[DFT-r2SCAN] rhombohedral Ta3AsP6O24 in R3, No. 146: static dielectric constant = 17.8
[r2SCAN and HSE06] Ca3CuIrO6 in C2/c: static dielectric constant = 14.1
[DFT-r2SCAN] tetragonal BaU2O7 (barium diuranate) in I41/amd, No. 141: static dielectric constant = 17.6
[DFT-r2SCAN] YGeF7 in P21/c: static dielectric constant = 6.5
[DFT-r2SCAN] monoclinic Cs2C2O4 (caesium oxalate) in P21/c, No. 14: static dielectric constant = 6.4
[r2SCAN and r2SCAN+rVV10] monoclinic Sn3S4 in C2/m, No. 12: static dielectric constant = 36.7
[r2SCAN and r2SCAN+rVV10] Cs3SbS3 in P213: static dielectric constant = 8.5
[DFT-r2SCAN] orthorhombic LaBSe3 in Pna21, No. 33: static dielectric constant = 15.9